DFT results

r2SCAN predicts that an In atom (neighbours O at 2.03, 2.12, 2.19 and 2.20 Å; nearest metal Ga at 3.16 Å; 3.3 Å from the defect) with the most spin in its sphere at an O vacancy holding one H (charge 0; as H on metal; the missing O was bonded to 1 In and 2 Ga; nearest metals Ga at 1.9 Å, In at 2.1 Å, Ga at 2.6 Å, Zn at 2.7 Å and In at 3.3 Å) in amorphous oxide with a metal composition of In:Ga:Zn = 1:2:1 (remark: a learned potential made the glass; this form is never the stable one in HSE06) has a N$_s$↑ − N$_s$↓ in the atom's PAW sphere of 0.075 electrons, a spin-up minus spin-down p occupancy of the atom's PAW sphere of 0.083 electrons and an atomic d spin population ρ$_d$ within the PAW radius of 0.009 electrons. HSE06 ΔSCF gives an In atom (bonded to 6 O at 2.09 to 2.48 Å; 3.6 Å into the amorphous InGaZn4O7 from the interface) in a stack of a-Al$_2$O$_3$/a-InGaZn$_4$O$_7$ stack (remark: atoms' shifts narrowly missed their lab check; one small model of the interface) an In 3d binding energy shift relative to the average inside the amorphous InGaZn$_4$O$_7$ of 0.05 eV. r2SCAN on HSE06 geometries predicts that $\mathrm{V_{Hf}}$ in ordered Hf$_{0.5}$Zr$_{0.5}$O$_2$ (Pc, #7) (polar orthorhombic phase, Hf and Zr in alternate (001) planes, charge -3, spin 1/2, about C1 symmetry, nucleus: Hf with 7 O at 2.04 to 2.26 Å, 3.21 Å from the atom with the most spin) (remark: this charge is never the stable one; the isotropic part lacks core polarization) has a Hf-177 isotropic HFCC of -3.19 MHz and an axial part (A∥ − A$_{iso}$)/2 of the ¹⁷⁷Hf hyperfine tensor of -0.15 MHz. r2SCAN + transition-state theory with a kT/h prefactor predicts that an O vacancy near the interface of amorphous La2O3 on amorphous SiO2 (0.5 Å into the amorphous La2O3 from interface 1, total charge +2, reaction: H in the O vacancy + H on a nearby anion → the vacancy + H2) (remark: one path at one site in one model; more than one step, with one saddle converged; not checked against measurements) has a log10(k$_f$/s⁻¹) with zero-point energy correction at 125 °C of -29.1 and a log10(k$_f$/s⁻¹) with zero-point energy correction at 400 °C of -11.7. r2SCAN-D4//ωB97X-D3(BJ) predicts that F⁻ formation from gaseous GeF$_2$(NH$_2$) by electron-induced ion-pair dissociation, leaving GeF(NH$_2$)⁺ (remark: not checked against measurements) has an E$_{th}$ (thermochemical, 0 K) of 9.61 eV. r2SCAN+rVV10 predicts that one Ar atom in sp²-hybridized amorphous BN (at one cell's bottleneck, in a ring of 9 B and 9 N atoms, centred 2.13 Å from the nearest atom of the undisturbed glass, closest contact Ar to N 2.53 Å, at the transition state) (remark: the glass is a bond-switching model; bonds of the glass change) has a net Bader charge of the argon atom of -0.03 e, a Δr$_{max}$ of the host atoms of 0.45 Å and a glass deformation energy E$_{def}$ of 0.76 eV. harmonic transition-state theory on rev-vdW-DF2 predicts that the reaction MoCl$_5$* + Si* → MoCl$_4$* + SiCl* on Si-terminated tetragonal MoSi$_2$(112) (remark: this method missed its lab check on barriers; the surface itself rearranges; a lower path, on which other bonds change too, may exist; further bonds break past the saddle) has a log10 of the forward rate constant in site⁻¹ s⁻¹ at 200 °C and unit coverages of 4.4, a log10 of the forward rate constant in site⁻¹ s⁻¹ at 300 °C and unit coverages of 5.9, a log10 of the forward rate constant in site⁻¹ s⁻¹ at 400 °C and unit coverages of 7.0 and a log10 of the reverse rate coefficient in s⁻¹ per surface site at 300 °C, for unit coverages of the reacting species of 5.7. harmonic transition-state theory on RPBE//rev-vdW-DF2 gives the reaction H2* → 2 H* on Si-terminated CoSi2(111) precovered with 2.0 Co(Cp) per nm² (1.49 nm² cell) a log10 of the forward rate constant in s⁻¹ at 200 °C of 0.3, a log10 of the forward rate constant in s⁻¹ at 300 °C of 2.2, a log10 of the forward rate constant in s⁻¹ at 400 °C of 3.5, a log10 of the reverse rate coefficient in s⁻¹ per surface site at 300 °C, for unit coverages of the reacting species of 1.7 and a log10 of the reactive sticking coefficient at 300 °C, neglecting site blocking by the layer of -11.5.